Compound; Functional; Remark; Result
BaHf0.5Sn0.5O3/Ca0.5Pb0.5HfO3 on BaHf0.5Sn0.5O3(001); a dielectric-dependent hybrid with spin–orbit coupling; -; "hole barrier from the first layer into the second -1.280 eV; computed first layer's gap 6.440 eV; computed second layer's gap 4.443 eV"
PbTi0.25Hf0.75O3–LaY0.25Sc0.75O3 heterointerface on a (001) PbTi0.25Hf0.75O3 substrate; a dielectric-dependent hybrid with spin–orbit coupling; -; "hole barrier from the first layer into the second 0.806 eV; computed first layer's gap 3.374 eV; computed second layer's gap 6.301 eV"
LaAl0.5Sc0.5O3/SrGeO3 on SrTiO3(001); a dielectric-dependent hybrid with spin–orbit coupling; -; "hole barrier from the first layer into the second -0.066 eV; computed first layer's gap 6.456 eV; computed second layer's gap 2.206 eV"
β-Al₁.₅In₀.₂₅Ga₀.₂₅O₃–β-Al₀.₇₅In₀.₅Ga₀.₇₅O₃ heterointerface on a (010) β-Ga₂O₃ substrate; a dielectric-dependent hybrid with spin–orbit coupling; this method failed a lab check: barrier for holes; hole barrier from the first layer into the second -0.217 eV
β-Ga0.5Al1.5O3–β-AlGaO3 heterointerface on a (001) β-Ga0.5Al1.5O3 substrate; a dielectric-dependent hybrid with spin–orbit coupling; this method failed a lab check: barrier for holes; hole barrier from the first layer into the second -0.165 eV
Al0.125Ga0.875N/Al0.3125Ga0.6875N on AlN(0001); HSE06 with spin–orbit coupling; this method failed a lab check: barrier for holes; hole barrier from the first layer into the second 0.151 eV
Ge–GaP₀.₅₆₂₅As₀.₄₃₇₅ heterointerface on a (110) GaAs substrate; HSE06 with spin–orbit coupling; -; "hole barrier from the first layer into the second 0.756 eV; computed first layer's gap 0.711 eV; computed second layer's gap 1.664 eV"
Al0.0625Ga0.9375N/Al0.75Ga0.25N on Al0.5625Ga0.4375N(0001); HSE06 with spin–orbit coupling; this method failed a lab check: barrier for holes; hole barrier from the first layer into the second 0.547 eV
Ge–Zn₀.₃₁₂₅Mg₀.₆₈₇₅S₀.₈₁₂₅Te₀.₁₈₇₅ heterointerface on a (110) Ge substrate; HSE06 with spin–orbit coupling; -; "hole barrier from the first layer into the second 1.829 eV; computed first layer's gap 0.716 eV; computed second layer's gap 2.948 eV"
YScO₃–CaGe₀.₂₅Ti₀.₇₅O₃ heterointerface on a (001) SrTiO₃ substrate; a dielectric-dependent hybrid with spin–orbit coupling; -; "hole barrier from the first layer into the second 0.084 eV; computed first layer's gap 6.835 eV; computed second layer's gap 4.046 eV"
PbSn0.75Zr0.25O3–LaScO3 heterointerface on a (001) PbSn0.75Zr0.25O3 substrate; a dielectric-dependent hybrid with spin–orbit coupling; -; "hole barrier from the first layer into the second 0.658 eV; computed first layer's gap 3.789 eV; computed second layer's gap 6.131 eV"
Cd₀.₅Mg₀.₅S₀.₉₃₇₅Te₀.₀₆₂₅–In₀.₃₇₅Al₀.₆₂₅As₀.₉₃₇₅P₀.₀₆₂₅ heterointerface on a (110) InP substrate; HSE06 with spin–orbit coupling; -; "hole barrier from the first layer into the second -1.210 eV; computed first layer's gap 2.526 eV; computed second layer's gap 1.581 eV"
LaAl0.25Lu0.75O3/Ba0.5Ca0.5Sn0.75Ti0.25O3 on KTaO3(001); a dielectric-dependent hybrid with spin–orbit coupling; -; "hole barrier from the first layer into the second 1.041 eV; computed first layer's gap 6.352 eV; computed second layer's gap 5.055 eV"
K0.5Ag0.5TaO3/KTa0.5Nb0.5O3 on SrTiO3(001); a dielectric-dependent hybrid with spin–orbit coupling; -; "hole barrier from the first layer into the second 0.356 eV; computed first layer's gap 3.496 eV; computed second layer's gap 3.378 eV"
ZnTe–Al₀.₃₇₅In₀.₆₂₅As heterointerface on a (110) AlP₀.₃₁₂₅Sb₀.₆₈₇₅ substrate; HSE06 with spin–orbit coupling; -; "hole barrier from the first layer into the second 0.201 eV; computed first layer's gap 2.014 eV; computed second layer's gap 1.093 eV"
GaSb₀.₅₆₂₅As₀.₄₃₇₅–Cd₀.₃₇₅Zn₀.₆₂₅Se heterointerface on a (110) InP substrate; HSE06 with spin–orbit coupling; -; "hole barrier from the first layer into the second 1.363 eV; computed first layer's gap 0.695 eV; computed second layer's gap 1.764 eV"
SrHf0.25Zr0.75O3–KTaO3 heterointerface on a (001) SrHf0.25Zr0.75O3 substrate; a dielectric-dependent hybrid with spin–orbit coupling; -; "hole barrier from the first layer into the second -0.563 eV; computed first layer's gap 6.032 eV; computed second layer's gap 3.536 eV"
BiAlO₃–Bi₀.₅La₀.₅GaO₃ heterointerface on a (001) BiAlO₃ substrate; a dielectric-dependent hybrid with spin–orbit coupling; -; "hole barrier from the first layer into the second 0.383 eV; computed first layer's gap 2.973 eV; computed second layer's gap 3.873 eV"
SrSnO₃–KSb₀.₅Nb₀.₅O₃ heterointerface on a (001) SrSnO₃ substrate; a dielectric-dependent hybrid with spin–orbit coupling; -; "hole barrier from the first layer into the second -0.349 eV; computed first layer's gap 4.281 eV; computed second layer's gap 4.097 eV"
β-In₀.₅Al₁.₅O₃–β-AlGaO₃ heterointerface on a (010) β-AlGaO₃ substrate; a dielectric-dependent hybrid with spin–orbit coupling; this method failed a lab check: barrier for holes; hole barrier from the first layer into the second -0.237 eV
LaScO3/LaSc0.25In0.75O3 on LaSc0.25In0.75O3(001); a dielectric-dependent hybrid with spin–orbit coupling; -; "hole barrier from the first layer into the second -0.098 eV; computed first layer's gap 6.090 eV; computed second layer's gap 5.433 eV"
LaSc₀.₅Al₀.₅O₃–CaZrO₃ heterointerface on a (001) CaZrO₃ substrate; a dielectric-dependent hybrid with spin–orbit coupling; -; "hole barrier from the first layer into the second 0.539 eV; computed first layer's gap 6.223 eV; computed second layer's gap 6.155 eV"
Ca0.5Sr0.5ZrO3–BaSn0.75Zr0.25O3 heterointerface on a (001) BaSn0.75Zr0.25O3 substrate; a dielectric-dependent hybrid with spin–orbit coupling; -; "hole barrier from the first layer into the second 0.025 eV; computed first layer's gap 5.909 eV; computed second layer's gap 4.646 eV"
Cd₀.₁₂₅Zn₀.₈₇₅Se–Al₀.₆₂₅Ga₀.₃₇₅As₀.₅P₀.₅ heterointerface on a (110) GaAs substrate; HSE06 with spin–orbit coupling; -; "hole barrier from the first layer into the second -0.409 eV; computed first layer's gap 2.143 eV; computed second layer's gap 1.979 eV"
KNbO₃–PbTiO₃ heterointerface on a (001) PbTiO₃ substrate; a dielectric-dependent hybrid with spin–orbit coupling; -; "hole barrier from the first layer into the second -1.025 eV; computed first layer's gap 2.958 eV; computed second layer's gap 2.467 eV"
BaTiO3/LaScO3 on BaTiO3(001); a dielectric-dependent hybrid with spin–orbit coupling; -; "hole barrier from the first layer into the second 0.210 eV; computed first layer's gap 3.187 eV; computed second layer's gap 6.198 eV"
PbTi₀.₇₅Sn₀.₂₅O₃–K₀.₅Ag₀.₅Ta₀.₅Sb₀.₅O₃ heterointerface on a (001) SrTiO₃ substrate; a dielectric-dependent hybrid with spin–orbit coupling; -; "hole barrier from the first layer into the second 1.016 eV; computed first layer's gap 2.545 eV; computed second layer's gap 4.626 eV"
ZnO–Mg₀.₃₁₂₅Cd₀.₀₆₂₅Zn₀.₆₂₅O heterointerface on a (0001) ZnO substrate; HSE06 with spin–orbit coupling; this method failed a lab check: barrier for holes; hole barrier from the first layer into the second 0.138 eV
BaTiO₃–Ag₀.₅K₀.₅NbO₃ heterointerface on a (001) SrTiO₃ substrate; a dielectric-dependent hybrid with spin–orbit coupling; -; "hole barrier from the first layer into the second -0.112 eV; computed first layer's gap 3.203 eV; computed second layer's gap 2.588 eV"
In₀.₀₆₂₅Al₀.₈₇₅Ga₀.₀₆₂₅N–In₀.₁₈₇₅Al₀.₃₇₅Ga₀.₄₃₇₅N heterointerface on a (0001) GaN substrate; HSE06 with spin–orbit coupling; this method failed a lab check: barrier for holes; hole barrier from the first layer into the second -0.427 eV
BaZrO₃–PbHfO₃ heterointerface on a (001) BaZrO₃ substrate; a dielectric-dependent hybrid with spin–orbit coupling; -; "hole barrier from the first layer into the second -0.893 eV; computed first layer's gap 5.163 eV; computed second layer's gap 2.972 eV"
Sr0.5Pb0.5Hf0.5Ti0.5O3/Y0.5Bi0.5ScO3 on KTaO3(001); a dielectric-dependent hybrid with spin–orbit coupling; -; "hole barrier from the first layer into the second -0.239 eV; computed first layer's gap 3.473 eV; computed second layer's gap 4.199 eV"